Simulation summary

MgAl2O4 spinel in Fd-3m, Zn on Al's site
functional: DFT-r2SCAN
no. of unpaired electrons for defect charge 0: 1
no. of unpaired electrons for defect charge -1: 0.0